Simulation summary

We ran vdW-DF-cx on Pt$_{3}$Ag$_{7}$(110) in Pmm2 (6.9 Å thin film) and found that its WF is 4.90 eV. We ran rev-vdW-DF2 on a two-dimensional structure of AlTe in C2/m (layer count 2) and found that its electron affinity (EA) is 3.44 eV. We ran MACE-MPA-0 (machine-learned potential) on Sc8CS4 in R-3m and found that its G$_{H}$ is 42.72 GPa, its Young's modulus (Voigt–Reuss–Hill average) is 107.1 GPa, its c$_{11}$ is 120.6 GPa, its c$_{12}$ is 43.77 GPa, its c$_{13}$ is 43.83 GPa and its c$_{33}$ is 149.9 GPa. We ran r²SCAN on Ge substituting for P (next to 4 In) in InGaPAs in P-4m2 (1 in 8) and found that its cell parameter a is 4.067 Å, its unit cell dimension c is 11.77 Å, its average bond length at the dopant site (4 nearest neighbors) is 2.586 Å and its ΔV$_{atom}$/V$_{atom}$ is 0.655 %. We ran MACE-MPA-0 (machine-learned potential) on a neutral aluminum vacancy (site 1 of 2) in TaAl$_{2}$ in Pnma (24-atom supercell, Ta-rich conditions) and found that its E$_{f}$ is 1.73 eV. We ran PBEsol on a neutral magnesium-on-tantalum antisite (next to 12 Fe, 1 Mg and 3 Ta) in MgTa$_{3}$Fe$_{8}$ in P3m1 (36-site supercell, all Δμ = 0 relative to the elemental phases) (remark: doubtful: the cells may be in different spin or electronic states, so their differences needn't come from the stated change) and found that its E$_{f}$ is 1.22 eV. We ran r2SCAN+SOC on a magnesium dopant on a lead site in Zr$_{5}$Pb$_{3}$Sb in P6$_{3}$/mcm (substituted fraction x = 1/12) and found that its DOS within ~0.4 eV of E$_{F}$ is 0.564 states/eV per atom. When B substituting for Ge in chalcopyrite CdGeP2 in I-42d (1 in 8) is calculated with r²SCAN, the theoretical largest energy gap near the Fermi level is 1.388 eV and the theoretical occupied-unoccupied gap is 0.000 eV. In experiments on undoped CdGeP2 (chalcopyrite, I-42d), the band gap is 1.72 eV. We ran rVV10 on an antimony dopant on a selenium site in Nb$_{3}$WSeTe$_{7}$ in Cm (substituted fraction x = 1/4) (remark: doubtful: the cells may differ in a second way, such as a distortion that only some of them made, so their differences needn't come from the stated change) and found that its substitution energy is 1.21 eV. When a silicon dopant on an arsenic site in Ga$_{4}$NP$_{2}$As in P-4m2 (substituted fraction x = 1/4) is calculated with MS1 (remark: doubtful), the total magnetic moment per cell is 0.333 μB and the max. atomic spin moment m$_{s}$ is 0.053 μB. We ran HSE06 on Sc8Te7Se5 in P1 and found that its mixing enthalpy with respect to Fddd Sc$_{2}$Te$_{3}$ and Fddd Sc$_{2}$Se$_{3}$ is 22.79 meV atom⁻¹. When a hafnium dopant on a zirconium site in ZrTiIr in C2/m (substituted fraction x = 1/12) is calculated with r²SCAN, the substitution energy is 0.01 eV. We ran SOGGA on a bismuth dopant on a tin site (site 3 of 3) in AuCu$_{7}$Sn$_{8}$ in P2/m (substituted fraction x = 1/16) (remark: doubtful: it includes the strain energy of another functional's geometry) and found that its substitution energy is 0.46 eV. When MgVGe in P4/nmm is calculated with PBEsol (remark: without LO-TO splitting), the maximum zone-center phonon frequency (no LO-TO splitting) is 297 cm-1. When a neutral gold vacancy in LaHfAu$_{2}$Ga$_{2}$ in Amm2 (24-site supercell, all Δμ = 0 relative to the elemental phases) is calculated with HSE06 (remark: doubtful: it includes the strain energy of another functional's geometry), the E$_{f}$ is 2.24 eV. We ran optB88-vdW on a neutral cobalt-on-zirconium antisite in ScZrCoSi$_{2}$ in C2/m (30-site supercell, all Δμ = 0 relative to the elemental phases) (remark: doubtful: it includes the strain energy of another functional's geometry) and found that its E$_{f}$ is 2.74 eV.